Computed values

Crystal; Space group; Case; Method; Remark; Result
ordered Mg0.75Hg0.25Te0.25Se0.75; #44; -; hybrid DFT (HSE06); -; heat of formation -1.0 eV per atom
MgCeNi2P2; #164; -; OFR2; -; cell volume per atom 15 A^3/atom
LuNiC2; #129; on the lattice of ScNiC2; DFT-PBEsol; -; bulk modulus 257 GPa
diiron silicide (Fe2Si); #164; +1.6% uniaxial strain along [0001]; hybrid DFT (HSE06); -; net spin moment 1.5 μB/atom
cesium uranyl bromide (Cs2UO2Br4); #12; -; BEEF-vdW; without LO-TO splitting; ω_max(Γ) 900 cm⁻¹
CrSn2; P6222; -; DFT (r2SCAN); -; "density of states N(E) averaged over approximately EF ± 0.2 eV 0.575 states/eV per atom; spin polarization around the Fermi energy -4.88 %; maximum local spin moment 3.924 μB"
TaPd2; #71; -; DFT-PBEsol; -; heat of formation -0.5 eV per atom
SiGe4C3; #121; +3% biaxial strain in the (100) plane; GFN1-xTB (tight binding); -; "energy difference ΔE with respect to the unstrained lattice 16.16 meV per atom; avg. in-plane stress (+ = tension) 5.524 GPa"
C5FeO5; C2/c; -; evGW0@r²SCAN; -; calculated minimum direct band gap 6.822 eV
C6H6INO; #4; -; rVV10; -; calculated minimum direct band gap 3.282 eV
Fe3CoPd2Ni6; P4mm; +1.5% biaxial strain in the (110) plane, other dimensions held; PET-OMat-S (machine-learned potential); -; "energy difference ΔE with respect to the unstrained lattice 6.594 meV per atom; avg. in-plane stress (+ = tension) 5.857 GPa"
zinc thiogallate (ZnGa2S4); #164; at 4 GPa; rev-vdW-DF2; -; cell volume per atom 19 A^3/atom
Ti3WCu2; P4/mmm; -; DFT-PBEsol; -; "lattice constant a 3.142 Å; unit-cell parameter c 8.884 Å; D_calc 8.608 g/cm3; ⟨dNN⟩ 2.652 Å"
IrPt4Ni3Si4; Pm; -; DFT-PBEsol; -; heat of formation -0.7 eV per atom
ordered Sr0.25Ca0.75Po; #221; +1% biaxial strain in the (110) plane; DFT (r2SCAN); -; "energy at which optical absorption first reaches 10 per micrometre 2.833 eV; reflectivity at 589 nm 24.37 %; 589 nm refractive index 2.950; k (589 nm) 0.003; 193 nm refractive index 1.295; k (193 nm) 2.382"
K4NiO4; #12; spins ferromagnetic; optB88-vdW; -; net spin moment 0.2 μB/atom